Computed values

When BaGeN$_2$ in P4/nmm is calculated with r2SCAN (remark: doubtful), the formation energy is -0.38 eV/atom.
We ran PBEsol on Mg$_3$CdHg$_2$S$_6$ in C2/m and found that its theoretical band gap is 1.50 eV.
When Ga$_2$Al$_4$PNAs$_4$ in Cm is calculated with PBEsol, the formation energy is -0.42 eV/atom.
We ran PET-MAD-S 1.6 (machine-learned potential) on MoPtAl$_2$ in P4/mmm (-3% biaxial strain parallel to (001), zero out-of-plane strain) and found that its energy relative to the unstrained cell is 39.76 meV/atom and its mean in-plane stress, positive in tension is -15.72 GPa.
When CrRh$_4$CuGa$_2$ in P4/mmm (at 2.5 GPa) is calculated with HSE06, the volume is 13.1 Å³/atom.
When CsAlSe3 in Cc (-0.8% biaxial strain in the (001) plane) is calculated with r2SCAN, the energy relative to the unstrained cell is 0.372 meV/atom and the mean in-plane stress, positive in tension is -0.247 GPa.
We ran LDA on 4H-SnS2 in P63mc (at 6 GPa) and found that its volume is 19.4 Å³/atom.
We ran PET-OMat-S (machine-learned potential) on BaPt$_3$Ga$_2$ in P6/mmm and found that its bulk modulus is 110 GPa.
We ran HSE06 on Zr$_3$GaN in Cmcm and found that its formation energy is -1.17 eV/atom.
When Ag3TiF7 in R3m (-1% uniaxial strain along [11-20]) is calculated with r2SCAN, the volume is 13.2 Å³/atom.
When D022 niobium trialuminide is calculated with MS2, the density of states within about 0.4 eV of the Fermi level is 0.169 states/eV per atom.
When LuAgO in P4/nmm is calculated with HSE06, the density of states within about 0.2 eV of the Fermi level is 0.152 states/eV per atom, the shear modulus (Hill average) is 28.89 GPa, the Young's modulus (Hill average) is 76.74 GPa, the elastic constant C11 is 124.5 GPa, the elastic constant C12 is 76.20 GPa and the elastic constant C13 is 40.90 GPa.
When TiNb3 in P4/nmm is calculated with vdW-DF3-opt2, the volume is 17.5 Å³/atom.
We ran r2SCAN on Sr$_2$AlTaO$_6$ (strontium aluminum tantalate) in Fm$\bar{3}$m (lattice fixed to that of Ba$_2$AlTaO$_6$) and found that its theoretical band gap is 4.07 eV.
When Ti$_2$WPt in Fm$\bar{3}$m (lattice fixed to that of Ti$_2$WCu) is calculated with r2SCAN, the theoretical band gap is 0.00 eV.
We ran CHGNet 0.3.0 (machine-learned potential) on TaW$_5$ in Cmmm and found that its volume is 16.5 Å³/atom.
We ran AM05 on Zr$_3$GeO$_8$ in I$\bar{4}$2m and found that its theoretical smallest direct gap is 4.185 eV.
We ran PBEsol on BaLa$_2$ZnSe$_5$ in I4/mcm (lattice fixed to that of BaLa$_2$ZnS$_5$) (remark: doubtful) and found that its mean electronic relative permittivity is 9.345 and its long-wavelength refractive index (mean over directions) is 3.057.
We ran PET-OMat-S (machine-learned potential) on HfNb$_2$Mo$_3$ in Cmmm and found that its bulk modulus is 187 GPa.
When HfTi$_2$Sn in Pmmm is calculated with HSE06, the transverse speed of sound in a polycrystal is 2.738 km/s and the elastic Debye temperature is 338.6 K.
We ran LDA on CsRbK$_2$ZnP$_2$ in R3m (remark: without LO-TO splitting) and found that its highest zone-center phonon is 428 cm-1.
When ordered BaHf$_{0.5}$Zr$_{0.5}$O$_3$ in Fm$\bar{3}$m is calculated with r2SCAN, the lattice constant a is 8.370 Å, the density is 7.255 g/cm³, the mean distance to the nearest neighbour is 2.258 Å, the shortest distance from Zr to its first shell of neighbours is 2.105 Å and the longest distance from Zr to its first shell of neighbours is 2.105 Å.
We ran HSE06 on ordered Ba$_{0.5}$Ca$_{0.5}$F$_2$ in I4$_1$/amd and found that its volume is 16.7 Å³/atom.
When CaMg$_2$S$_3$ in Immm is calculated with MS-B86bl, the theoretical smallest direct gap is 3.681 eV.